{"compound": "amorphous InGaZnO4", "system": "Zn atom (with a share of the trapped electrons; neighbours O at 1.92, 2.08 and 2.19 Å; nearest metal Ga at 2.41 Å; 2.47 Å from the defect) at interstitial H (charge -1; as a hydroxyl; nearest metals Zn at 2.5 Å, Zn at 2.6 Å, In at 2.6 Å, In at 2.8 Å and Ga at 2.9 Å)", "method": "LAK ΔSCF on r²SCAN geometries", "remark": "not checked against measurements; a learned potential made the glass; metals trap two of the electrons, and in HSE06 such forms are almost never as stable as charge +1; includes a lasting rearrangement of the glass; without the cell's charged background, about 0.2 eV higher per unit of positive charge", "XPS chemical shift ΔE_b of the Zn 2p level relative to its mean in the defect-free film [eV]": -0.03}
{"compound": "amorphous SiO2 surface with Si-CH3 species at an areal density of 4.1 nm⁻²", "system": "C atom (in a molecule with no bond to the surface; bonded to 2 H and 2 C) of intact adsorbed Si(nPr)(OMe)3, adsorption density 0.69 nm⁻²", "method": "r²SCAN+rVV10", "remark": "one small patch, and a learned potential made the glass", "distance from C to its nearest bonded H neighbour [angstrom]": 1.09, "longest C-H bond distance [angstrom]": 1.10, "shortest C-C bond distance [angstrom]": 1.52, "largest bond length d(C–C) [angstrom]": 1.53, "height h above the top non-H atom of the adsorbate-free slab [angstrom]": 1.1}